Within DFT-r2SCAN, the (11-20) surface of AuCrS2 (R-3m) (7.1 Å film) (remark: doubtful: it includes the strain energy of another functional's geometry) is found to have a surface formation energy of 0.77 J/m^2. PdAu2(001) (I4/mmm) (12.1 Å thick layer) was studied in DFT-r2SCAN, where its electron work function equals 5.12 eV.